Computed values

Crystal & Symmetry & System & Method & Remark & net spin magnetisation per cell [Bohr magnetons] & Maximum local spin moment [Bohr magnetons] \\
\hline
NbVO5 & P1 & neutral vanadium self-interstitial, 28-atom cell & DFT-PBE & - & 4.999 & 1.252 \\
In2GaP3 & P3m1 & silicon atom occupying a phosphorus lattice site (site 5 of 6), 16.7% Si & DFT (LDA) & doubtful & 0.002 & 0.001 \\